Computed values

compound, space group, method, result, measured
Zr3Ta2N4, P63/mmc, DFT (PBEsol), mass density 10.42 g/cm3; energy relative to the most stable decomposition products 49 meV/atom; D(E_F) 0.27 per eV per atom, -
V3Fe3Sn4, P-1, DFT (r2SCAN), calculated band gap 0.00 eV, -
cubic perovskite SrCrO3, -, DFT (r2SCAN), average volume per atom 11.1 Å³ per atom, -
BaMgCo4P4, P4/mmm, r²SCAN+rVV10, formation energy per atom -0.72 eV atom⁻¹, -
tetragonal Ca2 La4 N6 Ni3, I4mm, DFT (r2SCAN), average volume per atom 16.7 Å³ per atom, -
monoclinic Pt1 Te5 Ti1 Y1, P2_1/m, r²SCAN+rVV10, largest atomic magnetic moment 0.82 Bohr magnetons; J_s 0.00 T; Fermi-level spin polarization magnitude 0.00 %; energy gain of the FM state over the most stable alternative spin configuration -4 meV per magnetic atom, -
tetragonal C1 Ca1 Co1, P4_2/mmc, DFT (r2SCAN), average volume per atom 16.3 Å³ per atom, -
Ni3IrSb8, P2/m, DFT (r2SCAN), shear modulus μ 51 GPa; E 132 GPa, -
orthorhombic Mn2 Pt1 Rh1(012) surface, Pmmm, DFT (r2SCAN), surface energy 1.93 J/m², -
monoclinic Ba4 C3 Sn1, C2/m, hybrid DFT (HSE06), calculated minimum direct band gap 0.58 eV, -
Sr3PtN2S2, P-1, DFT (r2SCAN), mass density 4.89 g/cm3; energy relative to the most stable decomposition products 199 meV/atom; cohesive energy 4.66 eV atom⁻¹; D(E_F) 0.15 per eV per atom, -
trigonal Ca1 Mn2 N2, P-3m1, DFT (r2SCAN), average volume per atom 12.6 Å³ per atom, -
Ca2YFeO5, P63/mmc, DFT (r2SCAN), net magnetic moment μ 0.00 Bohr magnetons per atom, -
ZnO, P42/mnm, r²SCAN+rVV10, mass density 5.53 g/cm3; energy relative to the most stable decomposition products 38 meV/atom; cohesive energy 3.89 eV atom⁻¹, ZnO (P63mc): cohesive energy 3.78 eV per atom (heats of formation); ZnO (phase not stated): density 5606 kg/m³ (hexagonal)
rhombohedral B8 Bi2 N8 Pd1, R-3m, vdW-DF3-opt2, formation energy per atom -1.11 eV atom⁻¹, -
CrRuSbO7, Cc, r²SCAN+U+rVV10, formation energy per atom -1.53 eV atom⁻¹, -
orthorhombic Cl1 H1 Li2 O1, Pnma, DFT (r2SCAN), bulk modulus B_0 24 GPa, -
tetragonal F6 Nb1 Y1, P4_2/mcm, DFT (r2SCAN), calculated band gap 0.75 eV, -
triclinic B1 Ga1 O5 Si1, P1, DFT (r2SCAN), mass density 3.71 g/cm3; energy relative to the most stable decomposition products 48 meV/atom; cohesive energy 6.04 eV atom⁻¹, -
MnFeF6, P21/c, r²SCAN+U, current spin polarization P (maximized over direction) 0.00 %; maximal altermagnetic spin-splitting energy 0.00 eV; avg. altermagnetic splitting ΔE_avg 0.000 eV; stabilization energy of the best altermagnetic state over the best non-altermagnetic state -13.9 meV per magnetic atom, -
orthorhombic Ag1 As2 Au1 Ca2, Pmmn, DFT (r2SCAN), formation energy per atom -0.92 eV atom⁻¹, -
Cu2MoTe5, P1, r²SCAN+rVV10, average volume per atom 26.9 Å³ per atom, -
trigonal Ba1 La1 O2, P-3m1, DFT (r2SCAN), formation energy per atom -2.95 eV atom⁻¹, -
tetragonal Cd1 Hg2 I4, I-42m, hybrid DFT (HSE06), calculated band gap 1.88 eV, -